{"compound": "Y6C2N", "space_group": "C2/m", "system": "(010) surface, 7.1 Å film", "method": "DFT (PBEsol)", "surface energy [J/m²]": 1.39}
{"compound": "Mg4Ir2GeSi", "space_group": "P-6m2", "system": "(11-20) facet, slab thickness = 4.2 Å", "method": "hybrid DFT (HSE06)", "remark": "doubtful: it includes the strain energy of another functional's geometry", "surface energy [J/m²]": 1.36}
{"compound": "VPd", "space_group": "Pnma", "system": "(100) surface, 4.6 Å film", "method": "DFT (PBEsol)", "surface energy [J/m²]": 1.98}
{"compound": "La3FeAl3Si2", "space_group": "P-62m", "system": "(10-10) facet, slab thickness = 6.1 Å", "method": "HISS", "remark": "doubtful: it includes the strain energy of another functional's geometry", "surface energy [J/m²]": 0.68}
{"compound": "V5Cr4Zn", "space_group": "P4/mmm", "system": "(110) surface, 6.2 Å film", "method": "MACE-MPA-0 (machine-learned potential)", "surface energy [J/m²]": 2.49}
{"compound": "RbGaPH", "space_group": "P3m1", "system": "(11-20) surface, 7.9 Å film", "method": "PET-MAD-S 1.6 (machine-learned potential)", "surface energy [J/m²]": 0.44}
{"compound": "VWMoGe6", "space_group": "Fmm2", "system": "(100) surface, 4.6 Å film", "method": "WC", "remark": "doubtful: it includes the strain energy of another functional's geometry", "surface energy [J/m²]": 1.68}
{"compound": "Sc3SeS2", "space_group": "Immm", "system": "(100) facet, slab thickness = 7.4 Å", "method": "r²SCAN+SOC", "remark": "doubtful: it includes the strain energy of another functional's geometry", "surface energy [J/m²]": 1.04}